Simulation summary

a free-standing (-111) film of 6 cation layers cut from monoclinic (P21/c) HfO2, bare, doped with 1 Mg for Hf and 1 O vacancy per 44 Å² cell, dopants in the second cation layer; LDA on r²SCAN+rVV10 geometries (remark: the same calculation in r2SCAN+rVV10 missed its lab check); segregation energy from the film's middle (negative if favorable) -0.282 eV per Mg